Calculated properties

| Crystal | Symmetry | Method | Reflectivity at 450 nm [%] | Reflectivity at 550 nm [%] | Reflectivity at 633 nm [%] | Reflectivity at 650 nm [%] |
|---|---|---|---|---|---|---|
| Ga2WTi2 | P4/mbm | DFT (r2SCAN) | 48 | 48 | 47 | 48 |
| Zn16CuSc2 | R3m | DFT (r2SCAN) | 59 | 54 | 54 | 55 |
| AuGaGe | F-43m | DFT (r2SCAN) | 72 | 70 | 64 | 63 |
| Tl2Sn3Se6 | C2/m | r²SCAN+rVV10 | 37 | 35 | 33 | 33 |
| AlMg6Ba2 | C2/m | DFT (r2SCAN) | 64 | 65 | 65 | 65 |
| GaZn2PtY | Imm2 | DFT (r2SCAN) | 47 | 56 | 70 | 70 |
| Y2RuAlC | P4/mmm | DFT (r2SCAN) | 56 | 49 | 50 | 50 |
| Ta5Rh | C2/m | DFT (r2SCAN) | 57 | 63 | 65 | 65 |
| PtRu5Sc6 | Immm | DFT (r2SCAN) | 38 | 44 | 43 | 42 |
| FeCu4ZnAl2 | P4/mmm | DFT (r2SCAN) | 54 | 49 | 51 | 52 |
| La3Ga4Si2 | C2/m | DFT (r2SCAN) | 42 | 46 | 55 | 57 |
| Pt2Y3Si4 | C2/m | DFT (r2SCAN) | 34 | 45 | 53 | 53 |
| Ga6IrRh5 | Immm | DFT (r2SCAN) | 47 | 47 | 44 | 44 |
| ZrHf5N6 | C2/m | DFT (r2SCAN) | 85 | 93 | 95 | 95 |
| AuZr3Hf3Sb2 | P-62m | DFT (r2SCAN) | 48 | 53 | 53 | 55 |
| TaCo4Au | F-43m | DFT (r2SCAN) | 56 | 56 | 57 | 58 |
| Zn5HfSc2 | I4/mmm | DFT (r2SCAN) | 50 | 53 | 54 | 54 |
| Sn3ScAg2Se6 | C2/m | DFT (r2SCAN) | 46 | 43 | 41 | 40 |
| YHf2Ir3 | P4/mmm | DFT (r2SCAN) | 41 | 48 | 55 | 56 |
| SnInTi4 | C2/m | DFT (r2SCAN) | 50 | 53 | 53 | 53 |
| MnPd5Ag2 | I4/mmm | DFT (r2SCAN) | 59 | 58 | 63 | 64 |
| Ru3CeSi2 | P6/mmm | DFT (r2SCAN) | 51 | 49 | 55 | 55 |
| Ga3La2Ge | Fmmm | DFT (r2SCAN) | 44 | 44 | 57 | 59 |
| InHf2P | R3m | DFT (r2SCAN) | 50 | 49 | 49 | 50 |